- Cu (copper) [#225], unsupported (111) film with a thickness of 0.62 nm, made, 3 atomic layers, with 9 N atoms/nm² adsorbed in an ordered layer on the top face: r2SCAN (remark: the adsorbed layer is unstable against desorbing as molecules) perpendicular offset Δz of N above the highest-lying atom of the film 1.00 Å, d_min(N_ads–Cu) 1.82 Å
- Ir (iridium) [#225], unsupported (100) film with a thickness of 0.77 nm, made, 4 atomic layers, with 6.7 N atoms/nm² adsorbed in an ordered layer on the top face: r2SCAN perpendicular offset Δz of N above the highest-lying atom of the film 0.81 Å, d_min(N_ads–Ir) 2.09 Å